First-principles data

Task: estimate the r²SCAN+rVV10 result for a single Cu adatom on Cu(110) under 1.5% of biaxial compression (remark: this method missed its lab check on metal adatoms).
Answer: adsorption energy from the free atom (negative if bound) -3.697 eV